{"compound": "chalcopyrite copper gallium telluride", "space_group": "I-42d", "system": "Ag substitutional on Cu, 25% Ag-doped", "experiment": "undoped CuGaTe2 (chalcopyrite, I-42d): band gap 1.23 eV", "method": "evGW0@r2SCAN", "computed largest gap near EF [eV]": 1.129, "computed HOMO-LUMO energy gap ΔEHL [eV]": 1.129}
{"compound": "Zn2HgCdMg2Te6", "space_group": "C2", "method": "DFT-PBEsol", "enthalpy of formation [eV per atom]": -0.48}